First-principles data

[r²SCAN+rVV10] single C atom on free-standing 1H-MoS₂ (monolayer), two S vacancies, one per face, at the shortest possible distance, at the transition state for passing through: net spin moment = 0.00 μB
[r²SCAN+rVV10//rev-vdW-DF2] SiH₂Cl adsorbed on the CH₃-precovered Si-terminated NbSi₂(101̄2) surface (7.8 CH₃/nm²), 1.53 nm² cell (remark: the same calculation in rev-vdW-DF2 missed its lab check on clean surfaces; the surface itself rearranges; the layer rearranges into a higher form than its reference, and a lower one may exist; may include a further rebuilding of the surface): formation energy (against SiH4(g), HCl(g) and H2(g)) = -1.09 eV, change in adsorption energy from the clean surface (positive if weaker) = 0.76 eV
[HSE06] diamond cubic silicon (space group Fd3̄m, No. 227), substitutional C adjacent to substitutional Sb, net spin 1 μB at charge 0 and 0 μB at charge -1 (remark: such barriers missed their lab check, and real ones can be far lower): classical capture barrier from the configuration-coordinate curves (electron capture at charge 0) = 0.04 eV, Marcus capture barrier (electron capture at charge 0) = 0.04 eV, Marcus capture barrier (hole capture at charge -1) = 1.12 eV
[DD-r²SCAN] zinc-blende gallium(III) arsenide, Si replacing As adjacent to an As monovacancy, in its lowest form at each charge: relaxation volume (charge +2, Fermi level at the valence band top) = 20.4 Å³, relaxation volume (charge +2, Fermi level at the conduction band bottom) = 56.9 Å³, slope of the formation energy with tensile biaxial strain in the (001) plane (charge +2, Fermi level at the valence band top, minimum over orientations) = -117 meV/%, slope of the formation energy with tensile biaxial strain in the (001) plane (charge +2, Fermi level at the valence band top, maximum over orientations) = -94 meV/%, slope of the formation energy with tensile strain under uniaxial stress along [110] (charge +2, Fermi level at the valence band top, minimum over orientations) = -59 meV/%, slope of the formation energy with tensile strain under uniaxial stress along [110] (charge +2, Fermi level at the valence band top, maximum over orientations) = -39 meV/%